Formula & Symmetry & System & Theory & Remark & Result \\
\hline
amorphous phase of In-Ga-Zn-O with 2:1:1 cation stoichiometry & - & O atom (bonded to 1 In, 1 Ga and 1 Zn; 3.92 Å from the defect) at interstitial H (charge +1; as a hydroxyl; nearest metals Zn at 2.5 Å, In at 2.5 Å, In at 2.6 Å, Ga at 2.7 Å and In at 3.1 Å) & HSE06 on r2SCAN geometries & such values missed their lab check; a learned potential made the glass & ¹⁷O quadrupolar coupling constant C_Q 6.03 MHz \\
gaseous MoSCl3⁺ & - & singlet, cation of: trichlorosulfidomolybdenum & ωB97X-D3(BJ) & - & Hirshfeld atomic charge of Mo 0.74 e; Hirshfeld atomic charge of S 0.12 e; charge on each chlorine atom by Hirshfeld partitioning 0.04 e \\
antipolar orthorhombic Pbca HfO2 with cation fractions of 3.12% indium and 3.12% niobium & - & unstressed, disorder represented by a single Hf30InNbO64 quasirandom cell & r2SCAN+rVV10 & - & volume per cation 32.86 Å³ \\
slab model of the monoclinic HfO2 (001) surface (P21/c, free-standing, 6 cation layers) & - & surface loading of 2 HCl for every 26 Å² of each face & LDA on r2SCAN+rVV10 geometries & not checked against measurements & E_surf (mean of both faces, relative to the crystal and free HCl at 0 K) -0.38 J/m^2; relative energy ΔE taking the bulk m-phase (P21/c) and isolated HCl at 0 K as zero -105.3 meV per cation; ΔE_ads per HCl vs. the bare slab (exothermic if negative) -1.951 eV \\
pair of neutral Ar and Pt atoms in vacuum & - & collision: head-on, energy: CM frame, electronic state: lowest found & scalar-relativistic Hartree-Fock & not checked against measurements & apsis of the collision at 300 eV 0.849 Å; apsis of the collision at 1000 eV 0.615 Å; apsis of the collision at 3000 eV 0.4328 Å \\
fluorinated wurtzite ZnO(10-10) with 11.9 F/nm² & - & ligand transfer F* + SnCl4 → Cl* + SnFCl3, which hands Cl to a top Zn atom (originally bonded to 4 F and 1 O), 1.34 nm^2 surface supercell & RPBE//r2SCAN+rVV10 & not checked against measurements; the surface is metastable, as it has a lower form & energy of adsorption before the reaction step (negative if bound) 0.51 eV; energy of reaction between the separated reactants and the separated products -0.07 eV; reaction energy from the separated reactants to the adsorbed products, before desorption 0.41 eV; E_des(product) -0.49 eV \\
gaseous VI3 & - & name: vanadium triiodide & CCSD(T)//ωB97X-D3(BJ) & not checked against measurements; probably a little low, as the bonds to iodine come out too short & vertical electron affinity (VEA) 2.83 eV; vertical detachment energy of the anion 3.59 eV \\
amorphous SiO2 with 4.1 OH/nm² & - & tris(dimethylamino)(methyl)silane adsorbed, simulation cell cross-section 1.45 nm² & ωB97M-V//r2SCAN+rVV10 & not checked against measurements; one patch of a glass that a learned potential made; the slab has a lower form & ΔE_ads for the molecularly adsorbed state (negative = stable) -1.21 eV \\
silicon-I & - & Fe_Si defect, charge 0, spin 2, about Cs symmetry, nucleus: Si with 4 Si at 2.33 to 2.36 Å, 3.9 Å from the atom with the most spin, mean of 2 alike & r2SCAN on HSE06 geometries & the isotropic part lacks core polarization & ²⁹Si isotropic hf coupling (A_xx + A_yy + A_zz)/3 -5.18 MHz; ²⁹Si anisotropic hyperfine parameter b (with A∥ = a + 2b) -1.05 MHz \\
CCCC/Ir(111) adsorption system & - & - & rev-vdW-DF2 & this method missed its lab check & formation energy relative to CH4(g) and H2(g) 7.34 eV \\
cubic Rh (rhodium) & Fm-3m & chromium replacing rhodium at the 60-degree (1/2)⟨110⟩ dislocation, dislocation with b = 1/2⟨110⟩ lying along ⟨110⟩ in the (111) slip plane, defect–image distance 8.0 Å along the line & RPBE on PBEsol geometries & the same calculation in r2SCAN missed its lab check in other metals & E_b to the dislocation, positive if attractive 0.13 eV \\
CH3CO* → CH3* + CO* on Ru(10-15) & - & - & rev-vdW-DF2 & - & length of the breaking C-C bond at the TS 1.90 Å; ν_imag of the transition state (magnitude, slab frozen) 408 1/cm; q_Bader(ads) at the TS -0.43 e; zero-point energy correction to the forward activation energy -0.07 eV \\
gaseous GaMe2(NHMe) & - & name: dimethyl(methylamido)gallium & ωB97M-V without VV10//ωB97X-D3(BJ) & - & permanent dipole moment (PDM) 0.16 D \\
aqueous conversion of [Zn(C2O4)2(H2O)]²⁻ (trigonal bipyramidal, singlet, ligand bound by 4 carboxyl O) to [Zn(C2O4)2(H2O)2]²⁻ (octahedral, singlet, ligand bound by 4 carboxyl O) & - & balanced by liquid water; ligand, in any protonation state: oxalate & PBE0-D3(BJ)/SMD//B3LYP-D4 with no outer waters & not checked against measurements & standard free energy change ΔG° at 25 °C 9.8 kJ/mol \\
ferroelectric orthorhombic zirconia & - & Ce_Zr defect & HSE06 & not checked against measurements & PL FWHM (300 K, hole capture, initial charge -1) 0.69 eV \\
amorphous Al2O3 with 7.2 OH/nm² & - & reaction [CHO2]* + MoO2Cl2 → Cl* + [CHO2]MoO2Cl* at a full inhibitor layer of HCOOH (bound by HCOOH + OH* → CHO2* + H2O; 4.5 per nm²), simulation cell cross-section 1.11 nm² & r2SCAN+rVV10 & an unconfirmed saddle; one patch of a glass that a learned potential made; the slab has a lower form & Bader partial charge on the reacting Al atom in the transition-state structure 2.59 e; Bader partial charge on the reacting O atom in the transition-state structure -1.28 e; Bader partial charge on the reacting Mo atom in the transition-state structure 2.56 e; Bader partial charge on the reacting Cl atom in the transition-state structure -0.73 e \\
gas-phase reaction WCl6 + H2O → WCl5(OH) + HCl & - & - & PBE0-D3(BJ) & - & absolute wavenumber of the transition state's imaginary normal mode 697 1/cm; O-H distance of the breaking bond at the TS 1.207 Å; W-Cl distance of the breaking bond at the TS 3.169 Å; Cl-H distance of the forming bond at the TS 1.508 Å; W-O distance of the forming bond at the TS 2.056 Å \\
bare TiN(100) & - & reaction [C4H9S]* + TiCl4 → Cl* + [C4H9S]TiCl3 at a full inhibitor layer of butanethiol (bound by BuSH → C4H9S* + ½ H2; 5.6 per nm²), less one molecule per cell,, 1.78 nm² cell & optB88-vdW//r2SCAN+rVV10 & not checked against measurements; from a constrained structure, not a true saddle; its electronic state is in doubt; the reference layer relaxed to a lower form & surface reaction barrier starting from the adsorbed state 1.15 eV \\
wurtzite AlN with Ca on 12.5% of the cation sites and Ti on 12.5% of the cation sites & - & stress-free, one quasi-random Al36Ca6Ti6N48 cell, uniform polarization reversal through the layered hexagonal structure & r2SCAN+rVV10 & - & average volume per cation in the transition-state structure 21.40 Å³; c/a at the transition state 1.274; computed bandgap energy (at the transition state) 1.13 eV \\
cubic BaPdSi & P213 & crystal structure from r2SCAN & PBEsol + Boltzmann transport with a constant mean free path & not checked against measurements & transverse orbital magnetoresistance ratio averaged over three axes for field times mean free path of 100 T nm 0.98 %; transverse orbital magnetoresistance ratio averaged over three axes for field times mean free path of 1000 T nm 51 %; orbital contribution to the longitudinal magnetoresistance at Bλ = 100 T nm, averaged over x, y and z 0.42 %; orbital contribution to the longitudinal magnetoresistance at Bλ = 1000 T nm, averaged over x, y and z 15 % \\
Si32P4O74 model of phosphosilicate glass with one phosphorus atom per eight silicon atoms & - & reaction Si-O + HCl → Si-Cl + H-O of one molecule with one Si-O bond, single 1.63 Å bond picked for low TS energy, attacked Si 4-fold coordinated by O, leaving O 2-fold coordinated by Si, bond angle at that O 137° & r2SCAN+rVV10 & the glass is a bond-switching model; the highest of 2 saddles & computed transition-state band gap at Γ 5.82 eV \\
amorphous InGaZnO4 & - & Ga atom (bonded to 4 O at 1.81 to 1.87 Å) (the lower in coupling of 2 such), defect-free, quenched sample 5 & LAK on r2SCAN geometries & such values missed their lab check; a learned potential made the glass & ⁷¹Ga QCC (C_Q) 15.1 MHz \\
clean, fully strained Si0.75Ge0.25(001)-2×1, lattice-matched in plane to Si (strain −1.0%) & - & reaction SiH2Cl2(g) → SiHCl2* + H* (dissociative adsorption) at the two atoms of one dimer (bare Ge and bare Ge), periodic surface cell, 2.36 nm² & r2SCAN+rVV10 & not checked against measurements; one random arrangement of the alloy & energy of adsorption before reaction, with negative values for bound states -0.47 eV; reaction energy ΔE, separated reactants → product -1.80 eV \\
polar orthorhombic (Pca21) ZrO2 with Ti on 6.25% of the cation sites & - & clamped to the polar phase's (001) plane at -3% biaxial strain, in its own lowest orientation, one quasi-random Zr30Ti2O64 cell & HSE06 on r2SCAN+rVV10 geometries & not checked against measurements & highest occupied energy level vs. that of the ferroelectric Pca2_1 film, aligned on the anions -0.11 eV; ΔE_C relative to the polar Pca21 film (aligned at the anions) -0.09 eV \\